compound; case; theory; remark; result
thermal ALD of Rh on Rh(111) from RhH(PF3)4, then NH3, then H2; doses: 10 Pa for 2 s then 100 Pa for 10 s then 100 Pa for 10 s, with 5 s purges; a mean-field microkinetic model on RPBE//rev-vdW-DF2 (worse than guessing on published processes); "this model missed its lab check; no growth of Rh; that may be false, as this functional puts deposition too far uphill"; "net Rh deposition per ALD cycle at 100 °C 0.00 atoms/nm²; net Rh deposition per ALD cycle at 200 °C 0.00 atoms/nm²; net Rh deposition per ALD cycle at 300 °C 0.00 atoms/nm²; net Rh deposition per ALD cycle at 400 °C 0.00 atoms/nm²"
thermal ALD of RhSi on Si-terminated MnP-type RhSi(011) (axes b < a < c) from Rh(CH2CHCH2)(CO)2, then SiHCl3, then H2; doses: 10 Pa for 2 s then 100 Pa for 10 s then 100 Pa for 10 s, with 5 s purges; a mean-field microkinetic model on optB88-vdW//rev-vdW-DF2 (worse than guessing on published processes); "this model missed its lab check; growth from the precursor alone may be false; the model has no sink for the precursor's carbon, so any that stays limits growth; no growth of RhSi, with solid C favoured; that may be false, as this functional puts deposition too far uphill; not yet steady"; "net Rh deposition per ALD cycle at 100 °C 0.012 atoms/nm²; net Si deposition per ALD cycle at 100 °C 0.00 atoms/nm²"